Simulation summary

orthorhombic Sb2Se4Sr (space group Cmcm, orthorhombic), 121Sb Mössbauer spectroscopy by r2SCAN+rVV10 → Sb Mössbauer shift δ (w.r.t. InSb) -7.61 mm/s, quadrupole coupling eQV_zz at the Sb site 1.94 mm/s, electric field gradient Vzz at Sb -4.44 ×10²¹ V/m², Sb-site field-gradient asymmetry parameter 0.14
orthorhombic Ag2Au6Sb (space group Cmmm, orthorhombic), 121Sb Mössbauer spectroscopy by DFT-r2SCAN → Sb Mössbauer shift δ (w.r.t. InSb) -1.85 mm/s, quadrupole coupling eQV_zz at the Sb site -5.64 mm/s, electric field gradient Vzz at Sb 12.9 ×10²¹ V/m², Sb-site field-gradient asymmetry parameter 0.36
tetragonal SbSi2Y5 (space group I4/mcm, tetragonal), 121Sb Mössbauer spectroscopy by DFT-r2SCAN → Sb Mössbauer shift δ (w.r.t. InSb) 1.76 mm/s, quadrupole coupling eQV_zz at the Sb site -1.18 mm/s, electric field gradient Vzz at Sb 2.68 ×10²¹ V/m², Sb-site field-gradient asymmetry parameter 0.00
rhombohedral AuSbTe2 (space group R-3m, rhombohedral), 121Sb Mössbauer spectroscopy by r2SCAN+rVV10 → Sb Mössbauer shift δ (w.r.t. InSb) -4.42 mm/s, quadrupole coupling eQV_zz at the Sb site 0.75 mm/s, electric field gradient Vzz at Sb -1.71 ×10²¹ V/m², Sb-site field-gradient asymmetry parameter 0.00
orthorhombic GaKRb2Sb2 (space group Ibam, orthorhombic), 121Sb Mössbauer spectroscopy by r2SCAN+rVV10 → Sb Mössbauer shift δ (w.r.t. InSb) 0.56 mm/s, quadrupole coupling eQV_zz at the Sb site 11.48 mm/s, electric field gradient Vzz at Sb -26.2 ×10²¹ V/m², Sb-site field-gradient asymmetry parameter 0.34
CsCl-type SbTm, 121Sb Mössbauer spectroscopy by r2SCAN+rVV10 → Sb Mössbauer shift δ (w.r.t. InSb) 0.39 mm/s, quadrupole coupling eQV_zz at the Sb site 0.00 mm/s
Ba2SbO4 (space group I4/mmm), 121Sb Mössbauer spectrum by DFT-r2SCAN → Sb Mössbauer shift δ (w.r.t. InSb) -2.80 mm/s, quadrupole coupling eQV_zz at the Sb site 2.88 mm/s, electric field gradient Vzz at Sb -6.57 ×10²¹ V/m², Sb-site field-gradient asymmetry parameter 0.00
Ni5SiSb (space group P4/mmm), 121Sb Mössbauer spectrum by DFT-r2SCAN → Sb Mössbauer shift δ (w.r.t. InSb) 3.36 mm/s, quadrupole coupling eQV_zz at the Sb site 0.02 mm/s